[LAK on r2SCAN geometries] amorphous oxide of Ga and Zn in the atomic ratio 1:1, Ga atom (neighbours O at 1.86, 1.87, 1.87 and 1.88 Å; nearest metal Ga at 2.84 Å; 4.26 Å from the defect) at an O vacancy (charge +1; the missing O was bonded to 2 Ga and 2 Zn; nearest metals Zn at 1.9 Å, Ga at 2.0 Å, Ga at 2.5 Å, Zn at 2.6 Å and Zn at 3.1 Å) (remark: a learned potential made the glass; this form is never the stable one in HSE06): net s spin on the atom (in its PAW sphere) = 0.004 electrons, net p spin on the atom (in its PAW sphere) = 0.005 electrons, net d spin on the atom (in its PAW sphere) = 0.001 electrons
[HSE06 on r2SCAN geometries] a-In–Ga–Zn–O with cation ratio In:Ga:Zn = 1:3:6, H atom (neighbours In at 1.76 Å (which has 4 O), Zn at 1.91 Å (4 O); nearest O at 2.34 and 2.77 Å) at an O vacancy holding one H (charge 0; as H on metal; the missing O was bonded to 1 In and 2 Zn; nearest metals Zn at 1.8 Å, In at 2.2 Å, Zn at 2.5 Å, Zn at 2.8 Å and Zn at 3.0 Å) (remark: a learned potential made the glass; it may ionize in a larger cell; this form is never the stable one in HSE06): net s spin on the atom (in its PAW sphere) = 0.002 electrons
[r2SCAN meta-GGA] amorphous In-Ga-Zn oxide (In:Ga:Zn = 1:2:1), O atom (neighbours Ga at 1.85 Å (which has 4 O), In at 2.12 Å (6 O), In at 2.13 Å (3 O); 3.08 Å from the defect) at an O vacancy (charge +1; the missing O was bonded to 1 In and 2 Ga; nearest metals In at 1.7 Å, Ga at 2.0 Å, Ga at 2.0 Å, Ga at 3.6 Å and Ga at 3.8 Å) (remark: a learned potential made the glass; this form is never the stable one in HSE06): net s spin on the atom (in its PAW sphere) = 0.004 electrons, net p spin on the atom (in its PAW sphere) = 0.051 electrons
[HSE06 on r2SCAN geometries] amorphous InGaZnO4 (cooled at 270 K/ps), In atom (neighbours O at 2.06, 2.11, 2.16, 2.19 and 2.23 Å; nearest metal In at 3.22 Å; 4.35 Å from the defect) at an O vacancy (charge +1; the missing O was bonded to 3 In and 1 Ga; nearest metals In at 2.1 Å, In at 2.3 Å, Ga at 2.7 Å, In at 2.8 Å and In at 3.6 Å) (remark: a learned potential made the glass; it may ionize in a larger cell; this form is never the stable one in HSE06): net s spin on the atom (in its PAW sphere) = 0.005 electrons, net p spin on the atom (in its PAW sphere) = 0.001 electrons, net d spin on the atom (in its PAW sphere) = 0.001 electrons
[HSE06 on r2SCAN geometries] amorphous oxide of In and Ga in the atomic ratio 1:5, Ga atom (neighbours O at 1.83, 1.83, 1.85 and 1.97 Å; nearest metal Ga at 3.04 Å; 4.5 Å from the defect) at an O vacancy holding two H (charge +1; as H2; the missing O was bonded to 3 Ga; nearest metals Ga at 2.2 Å, Ga at 2.2 Å, Ga at 2.5 Å, In at 3.5 Å and Ga at 3.7 Å) (remark: a learned potential made the glass; it may ionize in a larger cell; this form is never the stable one in HSE06): net s spin on the atom (in its PAW sphere) = 0.002 electrons, net p spin on the atom (in its PAW sphere) = 0.002 electrons, net d spin on the atom (in its PAW sphere) = 0.000 electrons
[HSE06 on r2SCAN geometries] amorphous In-Ga-Zn oxide (In:Ga:Zn = 2:1:2), In atom (neighbours O at 2.16, 2.18, 2.18, 2.18 and 2.22 Å; nearest metal Zn at 3.05 Å; 1.96 Å from the defect) with the most spin in its sphere at an O vacancy (charge +1; the missing O was bonded to 2 In and 1 Zn; nearest metals In at 2.0 Å, In at 2.1 Å, Zn at 2.3 Å, Zn at 2.9 Å and Ga at 3.6 Å) (remark: a learned potential made the glass; it may ionize in a larger cell; this form is never the stable one in HSE06): net s spin on the atom (in its PAW sphere) = 0.071 electrons, net p spin on the atom (in its PAW sphere) = 0.045 electrons, net d spin on the atom (in its PAW sphere) = 0.008 electrons
[r2SCAN meta-GGA] amorphous Ga-Zn oxide (Ga:Zn = 1:2), O atom (neighbours Zn at 1.91 Å (which has 4 O), Zn at 2.01 Å (3 O), Zn at 2.05 Å (4 O), Zn at 2.19 Å (4 O); 3.65 Å from the defect) at an O vacancy holding one H (charge 0; as H on metal; the missing O was bonded to 2 Ga and 2 Zn; nearest metals Ga at 1.8 Å, Zn at 2.6 Å, Zn at 2.8 Å, Zn at 3.3 Å and Ga at 3.4 Å) (remark: a learned potential made the glass; this form is never the stable one in HSE06): net s spin on the atom (in its PAW sphere) = 0.005 electrons, net p spin on the atom (in its PAW sphere) = 0.072 electrons
[r2SCAN meta-GGA] glassy Ga2O3, Ga atom (neighbours O at 1.86, 1.88 and 1.88 Å; nearest metal Ga at 3.08 Å; 1.76 Å from the defect) with the most spin in its sphere at an O vacancy (charge +1; the missing O was bonded to 4 Ga; nearest metals Ga at 1.8 Å, Ga at 2.2 Å, Ga at 2.2 Å, Ga at 2.3 Å and Ga at 3.4 Å) (remark: a learned potential made the glass; this form is never the stable one in HSE06): net s spin on the atom (in its PAW sphere) = 0.152 electrons, net p spin on the atom (in its PAW sphere) = 0.129 electrons, net d spin on the atom (in its PAW sphere) = 0.003 electrons
[r2SCAN meta-GGA] amorphous In-Ga-Zn oxide (In:Ga:Zn = 2:1:1), In atom (neighbours O at 2.05, 2.12, 2.16, 2.19 and 2.23 Å; H at 2.02 Å; nearest metal Zn at 3.01 Å; 2.02 Å from the defect) at interstitial H (charge 0; as H on metal; nearest metals Zn at 1.8 Å, Zn at 1.9 Å, In at 2.0 Å, Zn at 2.4 Å and Ga at 3.2 Å) (remark: a learned potential made the glass; this form is never the stable one in HSE06): net s spin on the atom (in its PAW sphere) = -0.005 electrons, net p spin on the atom (in its PAW sphere) = 0.002 electrons, net d spin on the atom (in its PAW sphere) = 0.016 electrons
[LAK on r2SCAN geometries] a-In–Ga–Zn–O with cation ratio In:Ga:Zn = 5:1:6, Zn atom (neighbours O at 1.90, 1.97, 2.00 and 2.17 Å; nearest metal Zn at 2.95 Å; 4.84 Å from the defect) at an O vacancy (charge +1; the missing O was bonded to 1 In, 1 Ga and 1 Zn; nearest metals Ga at 1.8 Å, Zn at 2.1 Å, In at 2.4 Å, Zn at 3.3 Å and Zn at 3.8 Å) (remark: a learned potential made the glass; it may ionize in a larger cell; this form is never the stable one in HSE06): net s spin on the atom (in its PAW sphere) = 0.004 electrons, net p spin on the atom (in its PAW sphere) = 0.004 electrons, net d spin on the atom (in its PAW sphere) = 0.002 electrons
[HSE06 on r2SCAN geometries] amorphous In-Zn oxide (In:Zn = 1:1), Zn atom (neighbours O at 1.94, 1.99, 2.07 and 2.21 Å; H at 1.78 Å; nearest metal In at 3.05 Å; 1.78 Å from the defect) at interstitial H (charge 0; as H on metal; nearest metals Zn at 1.7 Å, Zn at 1.8 Å, In at 2.4 Å, Zn at 3.2 Å and In at 3.3 Å) (remark: a learned potential made the glass; the structure isn't a minimum in HSE06; this form is never the stable one in HSE06): net s spin on the atom (in its PAW sphere) = -0.012 electrons, net p spin on the atom (in its PAW sphere) = 0.009 electrons, net d spin on the atom (in its PAW sphere) = 0.052 electrons
[r2SCAN meta-GGA] amorphous oxide of In and Zn in the atomic ratio 1:3, O atom (neighbours Zn at 2.01 Å (which has 4 O), Zn at 2.03 Å (4 O), In at 2.20 Å (5 O), In at 2.32 Å (6 O); 3.14 Å from the defect) at an O vacancy (charge +1; the missing O was bonded to 4 Zn; nearest metals Zn at 1.9 Å, Zn at 2.1 Å, Zn at 2.3 Å, Zn at 2.4 Å and Zn at 3.4 Å) (remark: a learned potential made the glass; the structure isn't a minimum in HSE06; it may ionize in a larger cell; this form is never the stable one in HSE06): net s spin on the atom (in its PAW sphere) = 0.004 electrons, net p spin on the atom (in its PAW sphere) = 0.028 electrons
[r2SCAN meta-GGA] amorphous oxide of In and Zn in the atomic ratio 2:1, In atom (neighbours O at 2.12, 2.15, 2.19, 2.20 and 2.25 Å; nearest metal In at 3.17 Å; 4.87 Å from the defect) at an O vacancy (charge +1; the missing O was bonded to 3 In; nearest metals In at 1.9 Å, In at 2.1 Å, In at 2.2 Å, Zn at 3.5 Å and Zn at 3.6 Å) (remark: a learned potential made the glass; the structure isn't a minimum in HSE06; it may ionize in a larger cell; this form is never the stable one in HSE06): net s spin on the atom (in its PAW sphere) = 0.003 electrons, net p spin on the atom (in its PAW sphere) = 0.001 electrons, net d spin on the atom (in its PAW sphere) = 0.000 electrons
[r2SCAN meta-GGA] amorphous In-Ga oxide (In:Ga = 1:1), In atom (neighbours O at 2.03, 2.05, 2.13 and 2.17 Å; nearest metal Ga at 3.29 Å; 4.56 Å from the defect) at an O vacancy holding two H (charge +1; as H2; the missing O was bonded to 3 Ga; nearest metals Ga at 1.8 Å, Ga at 2.2 Å, Ga at 2.3 Å, Ga at 3.3 Å and In at 3.4 Å) (remark: a learned potential made the glass; it may ionize in a larger cell; this form is never the stable one in HSE06): net s spin on the atom (in its PAW sphere) = 0.003 electrons, net p spin on the atom (in its PAW sphere) = 0.000 electrons, net d spin on the atom (in its PAW sphere) = 0.000 electrons
[HSE06 on r2SCAN geometries] amorphous Ga-Zn oxide (Ga:Zn = 2:1), Ga atom (neighbours O at 1.81, 1.81, 1.92 and 1.93 Å; nearest metal Zn at 2.85 Å; 3.94 Å from the defect) at an O vacancy (charge +1; the missing O was bonded to 2 Ga and 1 Zn; nearest metals Zn at 1.6 Å, Ga at 1.7 Å, Ga at 2.7 Å, Ga at 3.2 Å and Ga at 3.5 Å) (remark: a learned potential made the glass; this form is never the stable one in HSE06): net s spin on the atom (in its PAW sphere) = 0.000 electrons, net p spin on the atom (in its PAW sphere) = -0.001 electrons, net d spin on the atom (in its PAW sphere) = 0.001 electrons
[LAK on r2SCAN geometries] a-In–Ga–Zn–O with cation ratio In:Ga:Zn = 1:4:1, O atom (neighbours Ga at 1.87 Å (which has 3 O), Zn at 2.14 Å (5 O), In at 2.21 Å (5 O), In at 2.32 Å (5 O); 2.86 Å from the defect) at an O vacancy (charge +1; the missing O was bonded to 2 Ga and 1 Zn; nearest metals Ga at 1.8 Å, Ga at 1.9 Å, Zn at 2.2 Å, Zn at 3.6 Å and Zn at 3.7 Å) (remark: a learned potential made the glass; this form is never the stable one in HSE06): net s spin on the atom (in its PAW sphere) = 0.004 electrons, net p spin on the atom (in its PAW sphere) = 0.057 electrons